According to DFT (PBEsol), the step along [1-10] on the (110) surface of RuAl in Pm-3m (unreconstructed, one layer high, from the vicinal (5 5 -1) surface with terraces 14.9 Å wide, lowest-energy edge termination in PBEsol at midway chemical potentials, whose least coordinated atom is Al with 7 neighbours, with 0.5 more Al atoms per period than the crystal and its terraces would have, mean over the Ru atoms with 10 neighbours within 3.09 Å) has an outward displacement from the bulk position normal to the vicinal surface of -0.04 Å, an average bond length change relative to bulk of -0.5 % and a mean energy of the filled d states (EF set to zero) of -1.84 eV. According to DFT (PBEsol), the step running along the [1-10] direction on the (110) facet of nickel monoaluminide in Pm-3m, #221 (one-layer step without reconstruction, taken from a (4 4 -1) vicinal with 11.4 Å terraces, most stable PBEsol edge at the centre of the chemical potential window, lowest coordination at Al (CN 7), 0.5 more Al per period along the step than bulk and terraces account for, averaged across Al atoms of CN 10, counting neighbours out to 2.98 Å) has an outward displacement from the bulk position normal to the vicinal surface of 0.09 Å and an average bond length change relative to bulk of 0.9 %.